SrAuSi (space group P6$_3$/mmc, #194), neutral Au monovacancy (V$_{\mathrm{Au}}$), 24-atom supercell, referenced to the pure elements; r2SCAN meta-GGA; defect formation energy 2.36 eV